{"formula": "TaWMoP3", "sg": "P3m1", "case": "neutral Ta-on-W antisite, 24-atom cell, from the pure elements", "xc": "DFT-PBEsol", "energy of formation [eV]": -1.04}
{"formula": "ScInN2", "sg": "Pmmn", "xc": "DFT (LDA)", "harmonic mean of the directional hole effective masses [m_e]": 0.549}